formula	system	method	W-H internuclear distance across the new bond in the optimized product structure [angstrom]
α-cristobalite SiO2(101) with 4.9 single silanols per nm²	reaction O-WCl4* + H2 → O-WHCl3* + HCl (co-reactant's ligand exchange; following O-H* + WCl5 → O-WCl4* + HCl; the grafted W is bonded to one O and one OH of the surface), 1.63 nm² cell	r²SCAN+rVV10	1.68